trigonal ordered Cd<sub>0.5</sub>Zn<sub>0.5</sub>Se (space group P3m1), [1-100]–[0001] shear strain: +4.5% / PBEsol (remark: doubtful: the differences between the cells may be largely numerical noise or rounding) / direction-averaged hole mass m<sub>h</sub> (harmonic mean) 0.199 m_e
monoclinic SiO<sub>2</sub> (space group C2/c), uniaxially strained by -1.5% along [100] / PBEsol (remark: doubtful) / direction-averaged hole mass m<sub>h</sub> (harmonic mean) 2.079 m_e